Calculated properties

According to rigid-ion Morse (force field), Ca2Ti2SnO8 [C2/m] (uniaxial [001] strain of +3%, laterally clamped) has a strain energy of 9.509 meV/atom and a σ (uniaxial, tension positive) of 7.530 GPa.

According to LDA, Pt4In [Imma] (remark: doubtful) has a DOS within ~0.2 eV of EF of 0.600 states/eV per atom.

At the HSE06 level, Ca3SiN3 [R-3] shows an E_f of -1.12 eV/atom.

At the PET-OMat-S (machine-learned potential) level, Y6AlN7 [I4/mmm] shows an E_f of -1.59 eV/atom.

According to HSE06@PBE, HfGeSi2O8 [P3] has a calculated lowest direct band-gap energy E_dir of 6.467 eV.

At the PET-OMat-S (machine-learned potential) level, WRhNi2 [P4/mmm] (using the TaRhNi2 cell parameters) shows a G_VRH of 72.62 GPa, a VRH-averaged elastic modulus E of 196.6 GPa, an elastic constant C11 of 311.4 GPa, an elastic constant C12 of 208.9 GPa, an elastic constant C13 of 178.1 GPa and an elastic constant C33 of 270.7 GPa.

According to MACE-MPA-0 (machine-learned potential), Nb4TiC3 [P63/mmc] has an E_f of -0.48 eV/atom.

According to r2SCAN, MgCd3Hf4N8 [C2] (using the MgZn3Hf4N8 cell parameters) (remark: doubtful) has a hole effective mass (harmonic mean over directions) of 1.441 m_0.

According to AM05, BaHSeBr [P63mc] has a K0 of 16 GPa.

At the HSE06 level, LiBSe2 [I-42d] shows a calculated lowest direct band-gap energy E_dir of 2.838 eV and a 50th-percentile optical transition energy of 7.150 eV.

According to SCAN, KNiO6I [P312] (under uniaxial strain of +2.4% in the [0001] direction) (remark: doubtful) has an electron effective mass of 4.03 m_0.

According to r2SCAN, Ni3Au8 [C2/m] has a mean bond length between the Ni site and its 12 nearest neighbours of 2.803 Å.

According to HSE06, Ba4Hg2AsP3 [P1] (P1 order with 38% unlike pairs) has a calculated bandgap energy of 0.88 eV.

According to PET-OMat-S (machine-learned potential), La3Cu4Sn4 [I-43m] (remark: without LO-TO splitting) has a highest optical phonon frequency at Γ of 235 cm-1.

According to HSE06, Ag2SiSeTe2 [Cmc21] has a calculated lowest direct band-gap energy E_dir of 1.437 eV.

At the PBEsol level, MgZrRuRh [P-43m] (remark: doubtful) shows a ΔE vs. F-43m order of 5.666 meV/atom.